[r2SCAN+rVV10] non-crystalline HfAl2O5, reaction Hf-O + NH3 → Hf-NH2 + H-O of one molecule with one Hf-O bond, at one 1.95 Å bond picked for a low transition state, with the attacked Hf bonded to 6 O, and the leaving O to 1 Al and 1 Hf at an angle of 161° to the bond, with the molecule beside it, before it reacts (remark: a learned potential made the glass; other bonds change too): Bader atomic charge Q of the attacked hafnium centre = 2.59 e, Bader charge of the leaving oxygen = -1.42 e, partial charge (Bader) on the molecule's N = -1.56 e, Bader charge on the transferred H atom = 0.54 e